Computed values

DFT (PBEsol) gives rhombohedral Mg2MnO6Pb in R3 (remark: doubtful) a hole mass (harmonic mean over directions) of 4.553 m_e.
DFT (PBEsol) gives orthorhombic AlCs2F2H3 in Amm2 (remark: doubtful) a hole mass (harmonic mean over directions) of 2.784 m_e.
r2SCAN+SOC predicts that triclinic As2BaSe6Te2 in P-1 (remark: doubtful) has a hole mass (harmonic mean over directions) of 0.824 m_e.
TASK gives a nanosheet of monoclinic ordered ZrS1.75Se0.25 in Cm (2-layer slab) a hole mass (harmonic mean over directions) of 0.300 m_e.
r2SCAN meta-GGA predicts that stannite CdCu2GeS4 has a hole mass (harmonic mean over directions) of 0.361 m_e.
DFT (PBEsol) predicts that NaHCl2 in Pnnm has a hole mass (harmonic mean over directions) of 1.360 m_e.
DFT (PBEsol) predicts that monoclinic ordered SrSi0.75Ge0.25F in Pm has a hole mass (harmonic mean over directions) of 1.092 m_e and an energy of mixing from SrGeF and SrSiF in the R-3m structure of 2.705 meV/atom.
r2SCAN meta-GGA gives orthorhombic ordered Si0.25Ge0.75O2 in P21212 a hole mass (harmonic mean over directions) of 2.829 m_e and an energy of mixing from SiO2 and GeO2 in the P212121 structure of 9.563 meV/atom.
DFT (PBEsol) predicts that monoclinic Cd2PbS5Sn2 in C2/m (remark: doubtful: the gap is so narrow that the bands may be inverted) has a hole mass (harmonic mean over directions) of 0.280 m_e.
r2SCAN meta-GGA gives monoclinic Al8As7Cd2PS2 in Pm a hole mass (harmonic mean over directions) of 0.333 m_e, a median energy of the optical transitions of 5.050 eV and an energy of mixing from CdAl4P4S and CdAl4As4S in the R3m structure of 1.485 meV/atom.
WC predicts that monoclinic AuBaBiSe3 in P21/m has a hole mass (harmonic mean over directions) of 1.189 m_e.
DFT (PBEsol) predicts that monoclinic Bi2MoO6 in C2/m (remark: doubtful) has a hole mass (harmonic mean over directions) of 2.077 m_e.
r2SCAN+D3(BJ)-ATM+SOC gives monoclinic CdHgS3Zn in Cc a hole mass (harmonic mean over directions) of 0.343 m_e and an energy of mixing from Cd2HgS3 and Zn2HgS3 in the Cmc21 structure of 1.142 meV/atom.
TPSS gives a nanosheet of orthorhombic ClSSc in Pmmn (2-layer slab) a hole mass (harmonic mean over directions) of 0.454 m_e.
r2SCAN meta-GGA predicts that monoclinic AuCaClO2Sr in P2/m has a hole mass (harmonic mean over directions) of 4.910 m_e and an energy of mixing from Ca2AuO2Cl and Sr2AuO2Cl in the R-3m structure of 8.259 meV/atom.
r2SCAN+rVV10 predicts that monoclinic Bi2I2SSe in Pm has a hole mass (harmonic mean over directions) of 1.471 m_e.
DFT-LDA predicts that rhombohedral AsIRa2 in R-3m (remark: doubtful) has a hole mass (harmonic mean over directions) of 1.500 m_e.
BLYP+D3 gives monoclinic ordered Na0.5Li0.5N3 in P2/m a hole mass (harmonic mean over directions) of 2.181 m_e.
r2SCAN meta-GGA gives monoclinic CuSe2Y in P2/m a hole mass (harmonic mean over directions) of 0.394 m_e, a shear modulus (Hill average) of 29.47 GPa, a Young's modulus (Hill average) of 76.01 GPa, a Poisson's ratio (Hill average) of 0.289, a longitudinal speed of sound in a polycrystal of 4.225 km/s and a transverse speed of sound in a polycrystal of 2.300 km/s.
SCAN+rVV10 gives TeSe2 in C2 (remark: doubtful: it relaxed to a cell whose proportions differ from the given one's by over 8%) a hole mass (harmonic mean over directions) of 0.241 m_e.
r2SCAN meta-GGA gives triclinic CuMoO8WY in P1 a hole mass (harmonic mean over directions) of 2.865 m_e, a median energy of the optical transitions of 5.386 eV and an energy of mixing from YCuW2O8 and YCuMo2O8 in the P-1 structure of -1.525 meV/atom.
EV93 gives tetragonal CdK2SiTe4 in I-42m (remark: doubtful) a hole mass (harmonic mean over directions) of 0.809 m_e.
r2SCAN meta-GGA gives triclinic Hg2In3Li3S5Se3 in P1 a hole mass (harmonic mean over directions) of 0.515 m_e, a shear modulus (Hill average) of 15.86 GPa, a Young's modulus (Hill average) of 42.20 GPa, an energy of mixing from Li3Hg2In3Se8 and Li3Hg2In3S8 in the P-4 structure of 6.385 meV/atom, a Poisson's ratio (Hill average) of 0.330 and a longitudinal speed of sound in a polycrystal of 3.588 km/s.
optB86b-vdW gives YSc2H3I6 in Cm a hole mass (harmonic mean over directions) of 1.288 m_e.
DFT (PBEsol) predicts that rhombohedral K2P2Rb2Zn in R3m has a hole mass (harmonic mean over directions) of 2.130 m_e, a shear modulus (Hill average) of 7.95 GPa, a Young's modulus (Hill average) of 20.67 GPa, a highest zone-centre vibration of the computed cell of 410.4 cm⁻¹, an energy of mixing from K4ZnP2 and Rb4ZnP2 in the R-3m structure of 5.434 meV/atom and a Poisson's ratio (Hill average) of 0.300.
EV93 gives hexagonal AtOTl3 in P63/mmc a hole mass (harmonic mean over directions) of 0.455 m_e.
r2SCAN+D3(BJ) gives a nanosheet of trigonal H2ILa in P-3m1 (1L) (remark: doubtful: two programs disagree under rVV10) a hole mass (harmonic mean over directions) of 2.575 m_e.
HLE17 predicts that monoclinic HfS4Sn in C2/c has a hole mass (harmonic mean over directions) of 1.248 m_e.
r2SCAN meta-GGA gives NaHgF3 in R3c (remark: doubtful) a hole mass (harmonic mean over directions) of 2.797 m_e.
DFT-LDA gives rhombohedral MgPb3S4 in R-3m (remark: doubtful: the gap is so narrow that the bands may be inverted) a hole mass (harmonic mean over directions) of 0.170 m_e.
DFT (PBEsol) gives KIn2ClBr2 in I4/mmm a hole mass (harmonic mean over directions) of 0.308 m_e, a shear modulus (Hill average) of 7.02 GPa, a Young's modulus (Hill average) of 18.90 GPa, an elastic constant C11 of 30.55 GPa and an elastic constant C12 of 23.69 GPa.
DFT (PBEsol) predicts that ZnTa2O6 in C2 has a hole mass (harmonic mean over directions) of 1.914 m_e, a shear modulus (Hill average) of 53.89 GPa, a Young's modulus (Hill average) of 138.8 GPa, a highest zone-centre vibration of the computed cell of 869.4 cm⁻¹, a median energy of the optical transitions of 7.622 eV and a Poisson's ratio (Hill average) of 0.288.